| Crystal | System | Method | Remark | sum of S atomic spin populations [electrons] | sum of Sb atomic spin populations [electrons] | sum of Si atomic spin populations [electrons] |
|---|---|---|---|---|---|---|
| Si (elemental silicon) | S-Sb pair (S_Si–Sb_Si), charge 0, spin 1/2, about C3v symmetry | PBEsol on HSE06 geometries | the cell is far too small for this state | 0.03 | 0.01 | 0.96 |